Calculated properties

ordered Cd₀.₅Hg₀.₅Te (space group Cm) / r²SCAN / total energy minus that of the Cm configuration in which 39% of pairs are unlike 0.395 meV per atom
Al2 As3 Ga1 (space group Cm) / GFN1-xTB (tight binding) / total energy minus that of the Cm configuration in which 39% of pairs are unlike -5.968 meV per atom